Simulation summary

| Crystal | Symmetry | System | Method | Remark | Result |
|---|---|---|---|---|---|
| gas-phase ion-pair formation e⁻ + SnH3Ph → SnH3⁻ + Ph⁺ + e⁻ | - | - | B2GP-PLYP-D3(BJ)//ωB97X-D3(BJ) | not checked against measurements | thermodynamic energy threshold E_thr at 0 K 9.74 eV |
| adsorbed PF2O on Rh(211) | - | - | r2SCAN+rVV10//rev-vdW-DF2 | the same calculation in rev-vdW-DF2 missed its lab check; the slab's lower magnetic state isn't used | E_form using H2O, PH3, HF and H2 gases as references -3.65 eV |
| aqueous equilibrium [PbCl3]⁻ + Cl⁻ + H2O ⇌ [PbCl4(H2O)]²⁻ | - | - | r2SCAN-D4/SMD//B3LYP-D4 with no outer waters | the same calculation in ωB97M-V/SMD missed its lab check; the method's mean absolute error on like measurements is 8.8 log units | binding constant expressed as log10 K at 25 °C -3.8 |
| amorphous SiO2 with 4.1 OH groups/nm² | - | O atom (in a molecule with no bond to the surface; bonded to C; accepting an H bond from O) of intact adsorbed EtCOOH, adsorbed at a surface density of 0.69 × 10¹⁴ per cm² | HSE06 ΔSCF on r2SCAN+rVV10 geometries | not checked against measurements; one small patch, and a learned potential made the glass; the surface is metastable, as it has a lower form | core-level O 1s binding-energy shift (relative to O bonded to C in gaseous EtCOOH) -0.38 eV |
| neutral N atom interacting with a neutral Zn atom in vacuum | - | lowest electronic state found, unrestricted calculation | scalar-relativistic r2SCAN | - | number of unpaired electrons (nα − nβ) at r = 0.9 Å 1; number of unpaired electrons (nα − nβ) at r = 1 Å 1; number of unpaired electrons (nα − nβ) at r = 1.1 Å 1; number of unpaired electrons (nα − nβ) at r = 1.2 Å 1; number of unpaired electrons (nα − nβ) at r = 1.3 Å 1; number of unpaired electrons (nα − nβ) at r = 1.4 Å 1 |
| Ti(NMe2)4 adsorbed on Si(100)-(2×1), with one NH2 and one H on each dimer, and every NH2 on the same side of the row | - | molecular adsorption, coverage 0.85 nm⁻² | r2SCAN+rVV10 | - | energy cost of deforming the surface to its adsorbed geometry 0.06 eV; E(adsorbate in adsorbed geometry) − E(relaxed free adsorbate) 0.08 eV; interaction energy between the distorted adsorbate and distorted surface -0.81 eV; ΔEc,nl on adsorption (nonlocal dispersion term) -0.52 eV |
| reaction TaH2(Cp)* → TaH(Cp)* + H* on Si-terminated TaSi2(10-12) | - | - | harmonic transition-state theory on optB88-vdW//rev-vdW-DF2 | the same calculation in rev-vdW-DF2 missed its lab check on barriers | log10 of the reverse rate constant in s⁻¹ at 300 °C, per site at unit coverages 9.8 |
| Ru(0001) whose terrace holds 4.0 F atoms per nm² | - | etch step *RuF3 + *F → RuF4(g) (the Ru is an adatom, and takes F from the terrace), 1.01 nm² surface cell | r2SCAN+rVV10 | not checked against measurements; a structure isn't fully relaxed; the open-shell product is less sure | desorption energy (E_des) of the gas-phase product 3.98 eV; ΔE_des of the volatile product from its most stable adsorbed configuration located 4.18 eV |
| ordinary C–C bond in the vicinity of the interface of SiO2 with the polar surfaces of 4H-SiC (model 4) | - | 1.1 Å into the 4H-SiC from interface 1, the Si face, (0001), of 4H-SiC against SiO2, at a site bonded to 1 C + 3 Si | HSE06 | one site in one model; one charge is only metastable; the defect moves or rebonds away from this site; this method missed its lab check; includes rebonding | vertical transition level for charge +1 to 0 above the VBM of 4H-SiC 3.18 eV; reorganization energy in the final charge state, q = +1 → 0 4.07 eV; total mass-weighted displacement, +1/0 3.4 amu^½ Å |
| Ge-H scission by HF (aq., Ge(SiH3)3-H cluster for SiGe) | - | 1 M etchant, +3 explicit H2O, direct reaction, no adduct formed | PBE0-D3(BJ)/SMD//B3LYP-D4 | this method missed its lab check; the change with temperature is unreliable; ωB97M-V's barriers for Ge and SiGe are far above those from measured etch rates | lg(k/s⁻¹) per bond from Eyring theory at 80 °C and c(etchant) = 1 mol/L -10.0 |
| CH2NH* ⟶ CHNH* + H* at the Si-terminated (011) facet of IrSi (lattice constants b < a < c) | - | - | harmonic transition-state theory on optB88-vdW//rev-vdW-DF2 | the same calculation in rev-vdW-DF2 missed its lab check on barriers | 200 °C forward rate constant, log10(k/s⁻¹) 9.5; 300 °C forward rate constant, log10(k/s⁻¹) 10.2; 400 °C forward rate constant, log10(k/s⁻¹) 10.6; log10 of the reverse rate constant in s⁻¹ at 300 °C, per site at unit coverages 7.8; log10 of the reactive sticking probability at 300 °C 0.0 |
| hydroxylated α-Al2O3(0001) surface with 15.3 bridging OH groups per nm² | - | Mo atom (in F4Mo; bonded to 4 F, and to 3 O of the surface) of the adsorbed product of the step O-H* + O-MoF5* → (O)2MoF4* + HF (earlier: MoF6 binds at O-H and loses F as HF), adsorbed at a surface density of 0.73 × 10¹⁴ per cm² | HSE06 ΔSCF on r2SCAN+rVV10 geometries | its lab check passed, but had no case like this; its calibration, in a metal, may not carry over; the product may have lower forms; less sure, as electrons probably drifted into a level that the hole pulls down; functionals disagree widely; less sure for a transition metal in a compound | EB(Mo 3d5/2) (adsorbate-free surface E_vac = 0, calibrated to one experimental line) 238.86 eV |
| gas-phase ion-pair formation e⁻ + TaCl4(SMe) → TaCl4⁺ + SMe⁻ + e⁻ | - | - | r2SCAN-D4//ωB97X-D3(BJ) | not checked against measurements | thermodynamic energy threshold E_thr at 0 K 8.12 eV |
| aqueous conversion of [Co(C6H4O2)(OH)(H2O)]⁻ (distorted tetrahedral, quartet, ligand bound by 2 phenolic O) to [Co(C6H5O2)(OH)2(H2O)]⁻ (tetrahedral, quartet, ligand bound by 1 phenolic O, protonated at phenolic O) | - | balanced by liquid water; ligand, in any protonation state: catecholate | LC-ωPBE-D3(BJ)/SMD//B3LYP-D4 with no outer waters | not checked against measurements | standard Gibbs energy change (ΔG°, 25 °C) 32.5 kJ mol⁻¹ |
| interstitial N in a stack of amorphous SiO2 between Ru(0001) electrodes with 1.1 more O per nm² | - | 1.0 Å from the electrode's outer plane at interface 1, 10.5×10¹³ per cm² | LAK | one site in one model; only its sign was checked against measurements | change in electron barrier height, ΔΦB,n (positive = higher EWF) 0.06 eV |
| AlSb | F-43m | Ti on Al's site | r2SCAN+rVV10 with HSE06 band edges | this method missed its lab check on levels | ZPL position for hole capture by a center of charge -1 1.10 eV |
| a-In-Zn-O (cation ratio In:Zn = 2:1) | - | O atom (bonded to 1 In and 3 Zn at 1.97 to 2.06 Å), quenched, defect-free, sample ID 1 | r2SCAN | such values missed their lab check; a learned potential made the glass; the sign means little, as η is near 1 | ¹⁷O quadrupolar coupling constant C_Q -0.86 MHz; EFG asymmetry parameter η 0.90 |
| β-silicon nitride | P63/m, No. 176 | Bi-for-Si substitution (BiSi), minimum-energy configuration at every charge state | DD-r2SCAN | not checked against measurements | lowest principal value of the elastic dipole tensor for q = +1, EF = E_VBM (positive = expansive) 20.4 eV; second-largest principal value of the elastic dipole tensor Pij at q = +1 with the Fermi level at the valence band edge (positive sign for expansion) 22.8 eV; largest eigenvalue of the defect force-dipole tensor at charge +1, with the Fermi level at the valence band edge (positive when the defect expands the lattice) 23.0 eV |
| reactant-side complex (gas-phase insertion, ZnCl2 + SiCl2 → Zn(SiCl3)Cl) | - | spin singlet | ωB97X-D3(BJ) | - | entropy change from the isolated reactants at 298 K and 1 bar -156.8 J/(mol K); d(Zn–Cl) of the additional bond between the reactants 2.42 angstrom; Mayer bond order of the extra zinc–chlorine bond connecting the two reactant fragments 0.44; Hirshfeld fragment charge (first reactant) 0.01 e |
| monoclinic ZrO2 | P21/c | F on O's site next to a vacancy of O, charge 0, spin 1/2, on the O site with 4 Zr at a mean 2.21 Å and the O site with 3 Zr at a mean 2.09 Å, about C1 symmetry, nucleus: F with 3 Zr at 2.14 to 2.27 Å, part of the defect, 2.23 Å from the atom with the most spin | HSE06 | - | integrated spin magnetization in the atom's Voronoi volume 0.043 electrons; integrated p spin density inside the atomic PAW sphere 0.006 electrons |
| interfacial H in the Ir(111)/Ta-TaN(0001) coincidence interface (Ta-terminated TaN, WC structure type) | - | areal solute density 1/1.02 nm⁻², commensurate 16:13 surface cells, θ = 13.9°, ε(TaN) = 2.7%, 2.7% | PBEsol | the same calculation in r2SCAN missed its lab check; an idealized interface, with no sites tried inside the TaN; the conductor would break within itself first | Rice-Wang embrittlement energy per solute atom, signed negative for embrittlers and positive for cohesion enhancers, solute ending up on the TaN fracture surface -1.24 eV |
| aqueous equilibrium [WO3(OH)]⁻ + Cl⁻ + H2O + H⁺ ⇌ [WO2Cl(OH)2(H2O)]⁻ | - | - | PBE0-D3(BJ)/SMD//B3LYP-D4 with 12 explicit outer waters | not checked against measurements, and ωB97M-V/SMD's mean absolute error on binding constants is 1.8 log units | logarithmic equilibrium constant log K at 25 °C -3.7 |
| amorphous In-Ga-Zn oxide (In:Ga:Zn = 3:1:2) | - | O atom (bonded to 1 In, 1 Ga and 1 Zn at 1.89 to 2.07 Å), defect-free, quenched sample 2 | HSE06 on r2SCAN geometries | such values missed their lab check; a learned potential made the glass | ¹⁷O quadrupolar coupling constant C_Q 4.62 MHz |
| hexagonal gallium nitride | - | Fe-for-Ga substitution (FeGa), net spin moment: 5 μB for charge 0, 4 μB for charge -1 | DD-r2SCAN + one-dimensional multiphonon theory with HSE06 coupling | this level is far from its measurements; other routes probably dominate; such values missed their lab check badly, and real capture can be far faster | σn (direct multiphonon, 300 K, q = 0) 4.6e-20 cm² |
| bare W(110) | - | ZrCl4 adsorbed on a full inhibitor layer of (dimethylamino)trimethylsilane (bound by SiMe3(NMe2) → SiC5H14N* + ½ H2; 2.0 per nm²), less one molecule per cell,, 1.48 nm² cell | r2SCAN+rVV10 | - | shortest adsorbate–surface Cl–W distance (Cl of the adsorbate, W of the surface) 2.52 angstrom; shortest adsorbate–surface Zr–W distance (Zr of the adsorbate, W of the surface) 2.74 angstrom; precursor Zr height above the top non-hydrogen atom of the undisturbed layer -2.4 angstrom; net QTAIM (Bader) charge of the adsorbed species -0.93 e |
| the gas-phase ion-pair formation e⁻ + TiCl(OH)3 → Ti(OH)3⁺ + Cl⁻ + e⁻ | - | - | CCSD(T)//ωB97X-D3(BJ) | not checked against measurements; some of this molecule's thresholds have a large triples correction | thermodynamic energy threshold E_thr at 0 K 8.09 eV |
| chlorinated monoclinic HfO2(-111), with 2.3 terminal Cl and 6.9 bridging Cl per nm² | - | reaction Cl* + BuSH → SBu* + HCl (BuSH = butanethiol), 1.31 nm² cell, gas at 10 Pa | transition-state theory on ωB97M-V//r2SCAN+rVV10 | r2SCAN+rVV10 missed its lab check on sticking probabilities; includes the strain of a crowded layer | log10 of the net rate per site in s⁻¹ at 150 °C, ignoring competing reactions -17.7; log10 of the net rate per site in s⁻¹ at 250 °C, ignoring competing reactions -14.6; log10 of the net rate per site in s⁻¹ at 350 °C, ignoring competing reactions -12.5; log10 of the net rate per site in s⁻¹ at 450 °C, ignoring competing reactions -11.0 |
| dissociative attachment of a free electron to MoO2(NH2) (gas phase, products MoO(NH2)⁻ and O) | - | - | ωB97M-V//ωB97X-D3(BJ) | not checked against measurements | thermodynamic energy threshold E_thr at 0 K 5.49 eV |
| cyclo[CH2CH2CH2CH2CH2CH2] adsorbed on Al-terminated Al3Ti(110) | - | - | optB88-vdW//rev-vdW-DF2 | the same calculation in rev-vdW-DF2 missed its lab check | chemisorption or physisorption energy (negative if bound) -0.50 eV; formation energy (reference species: CH4(g), H2(g)) 3.32 eV |
| neutral O atom interacting with a neutral Ne atom in vacuum | - | most stable electronic state found, plus sign indicates excess positive charge on the Ne side | scalar-relativistic r2SCAN | - | μ(R = 1.3 Å) 2.52 D; μ(R = 1.4 Å) 2.17 D; μ(R = 1.5 Å) 1.24 D; μ(R = 1.6 Å) 0.97 D; μ(R = 1.8 Å) 0.57 D; μ(R = 2 Å) 0.32 D |
| Ta(110) slab with a single Mg-for-Ta substitution at 4.6 Å depth | - | - | RPBE on rescaled rev-vdW-DF2 geometries | the same calculation in rev-vdW-DF2 missed its lab check on pure metals | energy to replace one tantalum atom with magnesium using the elemental solids as reservoirs 1.02 eV |
| dissociative electron capture by gaseous Te(SiH3)2 to form the Te(SiH3)⁻ anion and neutral SiH3 | - | - | r2SCAN-D4//ωB97X-D3(BJ) | not checked against measurements | thermodynamic energy threshold E_thr at 0 K 0.19 eV |